DFT results

Q: What does r2SCAN+D3 give for C<sub>4</sub>H<sub>10</sub>O<sub>3</sub>Se<sub>3</sub> in P1, no. 1?
A: The V/N is 12.2 Å³/atom.

Task: estimate the DFT (PBE) result for Ni<sub>2</sub>Mn<sub>5</sub>O<sub>12</sub> in P-1, no. 2.
Answer: V/N 10.1 Å³/atom

Task: estimate the DFT (r2SCAN) result for TiTaB<sub>6</sub> in Cm, no. 8.
Answer: V/N 8.3 Å³/atom

Task: estimate the DFT (r2SCAN) result for Co<sub>5</sub>Pd in R32, no. 155.
Answer: V/N 11.5 Å³/atom